LAK on r2SCAN geometries gives MgZnO2 (Pmc21) with 6.25% of the Zn sites occupied by Nb (1.3×10²¹ cm⁻³) (atomically ordered alloy, neutral dopants on a regular lattice, r2SCAN cell of the dopant-free crystal, SOC off) (remark: the same calculation in HSE06 missed its lab check) a theoretical change in the band gap (undoped host with as many electrons in jellium) of -0.011 eV, a rise of the absorption edge (undoped host with as many electrons in jellium) of 1.085 eV, an optical effective mass (undoped host with as many electrons in jellium) of 0.504 m_e and a unscreened plasma energy (undoped host with as many electrons in jellium) of 1.90 eV. TASK on r2SCAN geometries predicts that BP (F-43m) with Ge on 6.25% of the P sites (2.7×10²¹ cm⁻³) (periodic array of neutral dopants, at the undoped r2SCAN lattice, no spin-orbit coupling) (remark: the same calculation in HSE06 missed its lab check) has a theoretical change in the band gap (undoped host with as many holes in jellium) of 0.040 eV, an optical effective mass (undoped host with as many holes in jellium) of 0.404 m_e and a unscreened plasma energy (undoped host with as many holes in jellium) of 3.02 eV. LAK on r2SCAN geometries predicts that rutile GeO2 (P42/mnm) with a 2.08% Cl fraction on the O sublattice (1.5×10²¹ cm⁻³) (periodic charge-neutral doping, pristine r2SCAN lattice constants, SOC not included) (remark: the same calculation in HSE06 missed its lab check) has a theoretical change in the band gap (undoped host with as many electrons in jellium) of 0.005 eV, a rise of the absorption edge (undoped host with as many electrons in jellium) of 1.509 eV, an optical effective mass (undoped host with as many electrons in jellium) of 0.489 m_e and a unscreened plasma energy (undoped host with as many electrons in jellium) of 2.05 eV. TASK on r2SCAN geometries predicts that InGaZnO4 (R3m) with Si on 4% of the Zn sites (4.9×10²⁰ cm⁻³) (crystal with Ga and Zn in separate layers, periodic array of neutral dopants, at the undoped r2SCAN lattice, site symmetry m, no spin-orbit coupling) (remark: the same calculation in HSE06 missed its lab check) has a theoretical change in the band gap (undoped host with as many electrons in jellium) of -0.027 eV, a rise of the absorption edge (undoped host with as many electrons in jellium) of 1.041 eV, an optical effective mass (undoped host with as many electrons in jellium) of 0.417 m_e and a unscreened plasma energy (undoped host with as many electrons in jellium) of 1.80 eV. TASK on r2SCAN geometries predicts that InGaZnO4 (R3m) with B on 25% of the Zn sites (3.1×10²¹ cm⁻³) (crystal with Ga and Zn in separate layers, periodic array of neutral dopants, at the undoped r2SCAN lattice, site symmetry m, no spin-orbit coupling) (remark: the same calculation in HSE06 missed its lab check; the host is distorted throughout the cell; another form is close in energy, and other methods may prefer it) has a theoretical change in the band gap (undoped host with as many electrons in jellium) of -0.074 eV, a rise of the absorption edge (undoped host with as many electrons in jellium) of 1.866 eV, an optical effective mass (undoped host with as many electrons in jellium) of 0.649 m_e and a unscreened plasma energy (undoped host with as many electrons in jellium) of 2.55 eV. TASK on r2SCAN geometries predicts that AlSb (F-43m) with Be on 6.25% of the Al sites (1.1×10²¹ cm⁻³) (periodic array of neutral dopants, at the undoped r2SCAN+rVV10 lattice, no spin-orbit coupling) (remark: the same calculation in HSE06 missed its lab check) has a theoretical change in the band gap (undoped host with as many holes in jellium) of 0.039 eV, an optical effective mass (undoped host with as many holes in jellium) of 0.438 m_e and a unscreened plasma energy (undoped host with as many holes in jellium) of 1.84 eV. LAK on r2SCAN geometries gives anatase TiO2 (I41/amd) with Cl on 1.56% of the O sites (9.1×10²⁰ cm⁻³) (periodic array of neutral dopants, at the undoped r2SCAN lattice, site symmetry m, no spin-orbit coupling) (remark: the same calculation in HSE06 missed its lab check; another form is close in energy, and other methods may prefer it) a theoretical change in the band gap (undoped host with as many electrons in jellium) of 0.041 eV, an optical effective mass (undoped host with as many electrons in jellium) of 0.906 m_e and a unscreened plasma energy (undoped host with as many electrons in jellium) of 1.18 eV. LAK on r2SCAN geometries gives rutile-phase GeO2 (space group P42/mnm) with 1.04% of the O atoms replaced by Cl (7.5×10²⁰ cm⁻³) (periodic charge-neutral doping, pristine r2SCAN lattice constants, SOC not included) (remark: the same calculation in HSE06 missed its lab check) a theoretical change in the band gap (undoped host with as many electrons in jellium) of 0.003 eV, a rise of the absorption edge (undoped host with as many electrons in jellium) of 1.027 eV, an optical effective mass (undoped host with as many electrons in jellium) of 0.415 m_e and a unscreened plasma energy (undoped host with as many electrons in jellium) of 1.57 eV.